DFT results

AlN(10-10) passivated with one NH2 group on every outermost Al and one H atom on every outermost N, band of the antisymmetric N-H stretch of weakly hydrogen-bonded NH2 bonded to Al (one mode per cell) at the reacting site after the step N-H* + Hf(NMe2)4 → N-Hf(NMe2)3* + HNMe2, simulation cell of 0.9 nm²; r²SCAN+rVV10 (remark: noisy force constants; the product may have lower forms); interatomic force constant along the bond axis, from the Cartesian Hessian: 41.2 eV/Å²